Simulation summary

formula & symmetry & functional & remark & net magnetization [μ_B/atom] \\
\hline
Hf$_{2}$ScN & P3m1 & r2SCAN meta-GGA & the magnetic order is undecided & 0.0 \\